Calculated properties

Rh2ScSi2 [I4/mmm], nickel incorporated on the rhodium sublattice, 1 of 10 replaced; r²SCAN; substitution energy 0.9 eV
MoP [P3m1], calcium incorporated on the molybdenum sublattice, 1 of 18 replaced; HSE06 (remark: doubtful: it includes the strain energy of another functional's geometry); substitution energy 2.1 eV
Ni2MgO4 [Cmcm], tin incorporated on the nickel sublattice, 1 of 12 replaced; BLYP (remark: doubtful: it includes the strain energy of another functional's geometry); substitution energy -1.3 eV
stannite-type ZnCu2GeS4, boron incorporated on the copper sublattice, 1 of 8 replaced; r²SCAN; substitution energy 3.2 eV
L12 PtNi3 [Pm-3m], Au substituting for Pt, 1 in 8; r²SCAN (remark: doubtful: the cells may be in different spin or electronic states, so their differences needn't come from the stated change); substitution energy 0.7 eV
Zr2Be17 [R-3m], yttrium incorporated on the zirconium sublattice, 1 of 4 replaced; PBEsol; substitution energy 1.0 eV
Al4Cu2Ag [R-3m], mercury incorporated on the aluminum sublattice (next to 12 Al), 1 of 16 replaced; LDA (remark: doubtful: it includes the strain energy of another functional's geometry); substitution energy 0.4 eV
CrN2 [P63/mmc], niobium incorporated on the chromium sublattice, 1 of 18 replaced; r²SCAN (remark: doubtful); substitution energy 0.2 eV
Al11PdLa [C2/m], nickel incorporated on the palladium sublattice, 1 of 4 replaced; PBEsol; substitution energy 0.6 eV
In3Ga3N5As [P3m1], P substituting for N (site 2 of 5), 1 in 20; PBEsol+D3 (remark: doubtful: it includes the strain energy of another functional's geometry); substitution energy 1.5 eV
Ru3CoAl4 [P4/mmm], Ni substituting for Co, 1 in 4; r2SCAN-L (remark: doubtful: it includes the strain energy of another functional's geometry); substitution energy -0.3 eV
α-ThSi2-type LaGe2 [I41/amd], silicon incorporated on the germanium sublattice, 1 of 20 replaced; PBEsol; substitution energy 0.1 eV
Ga6N3P2As [Pm], cadmium incorporated on the gallium sublattice (site 4 of 6), 1 of 12 replaced; LDA (remark: doubtful: it includes the strain energy of another functional's geometry); substitution energy 1.7 eV
tetragonal SrTiO3 [I4/mcm], Mo substituting for Sr, 1 in 8; r²SCAN; substitution energy 7.9 eV
rhombohedral Al4C3, fluorine incorporated on the carbon sublattice (6-fold site), 1 of 21 replaced; r2SCAN+D3(BJ)-ATM; substitution energy -0.6 eV
ScLuY2O6 [P-6m2], sulfur incorporated on the oxygen sublattice (next to 3 Lu), 1 of 18 replaced; r2SCAN+rVV10 (remark: doubtful: it includes the strain energy of another functional's geometry); substitution energy 4.5 eV
SnCu3 [P63/mmc], tungsten incorporated on the copper sublattice, 1 of 18 replaced; PBEsol (remark: doubtful); substitution energy 2.1 eV
Co5Ba5O14 [P-3m1], sulfur incorporated on the oxygen sublattice (site 1 of 3), 1 of 14 replaced; mBEEF (remark: doubtful: it includes the strain energy of another functional's geometry); substitution energy 2.1 eV
Al2Ag2S3Te [C2], arsenic incorporated on the sulfur sublattice (site 1 of 2), 1 of 12 replaced; MACE-MPA-0 (machine-learned potential); substitution energy 1.7 eV
Y2ZnGeN4 [Pm], As substituting for N (next to 2 Ge), 1 in 16; r²SCAN; substitution energy -1.6 eV
Cd5MgSe6 [R3], sulfur incorporated on the selenium sublattice (site 2 of 4), 1 of 12 replaced; r²SCAN; substitution energy -0.1 eV
Ni2ScB [P3212], copper incorporated on the nickel sublattice, 1 of 18 replaced; MACE-MPA-0+D3(BJ) (machine-learned potential); substitution energy 0.8 eV
A15 Nb3Si [Pm-3n], cadmium incorporated on the niobium sublattice, 1 of 24 replaced; r2SCAN+D3(BJ)-ATM; substitution energy 1.1 eV
Cr3Fe3GeAs2 [P31m], Au substituting for Fe, 1 in 9; PET-OMat-S (machine-learned potential); substitution energy 1.2 eV
L10 CuAu, beryllium incorporated on the copper sublattice, 1 of 16 replaced; vdW-DF3-opt1 (remark: doubtful: it includes the strain energy of another functional's geometry); substitution energy -0.1 eV
Ag2SrS2 [Fddd], potassium incorporated on the strontium sublattice, 1 of 6 replaced; r2SCAN+rVV10; substitution energy 3.3 eV
Y4AsSe3 [Pm-3m], lanthanum incorporated on the yttrium sublattice (next to 2 As and 4 Se), 1 of 16 replaced; PBEsol; substitution energy 0.0 eV
Ta4Sr3O12 [Im-3], calcium incorporated on the strontium sublattice, 1 of 6 replaced; HSE06; substitution energy 0.4 eV
Co2FeAl [Fm-3m], Zn substituting for Co, 1 in 16; BEEF-vdW (remark: doubtful: it includes the strain energy of another functional's geometry); substitution energy 1.0 eV
half-Heusler NiYbSb, copper incorporated on the nickel sublattice, 1 of 8 replaced; optB88-vdW (remark: doubtful: it includes the strain energy of another functional's geometry); substitution energy -0.2 eV
Rh2Cu5 [P-1], Zn substituting for Cu (next to 8 Cu and 4 Rh), 1 in 20; PET-MAD-S 1.6 (machine-learned potential); substitution energy -0.8 eV
Cd4Mg2S3Se3 [P2/m], tellurium incorporated on the selenium sublattice (next to 2 Cd and 4 Mg), 1 of 6 replaced; PBEsol; substitution energy 1.1 eV